Computed values

VReS4, 2D sheet, uniaxial Δa/a_0 = +4.5% at fixed transverse dimensions, with a the shortest lattice vector by DFT (PBE) => electron affinity (EA) 4.87 eV
WMoSe4, 2D sheet, ε_yy = +2.25%, other strain components zero, y in-plane and ⊥ shortest lattice vector by DFT (PBE) => electron affinity (EA) 3.93 eV
WSSe, 2D sheet by MS2 (remark: doubtful) => electron affinity (EA) 3.38 eV
PbO, 2D sheet by DFT (PBE) => electron affinity (EA) 2.02 eV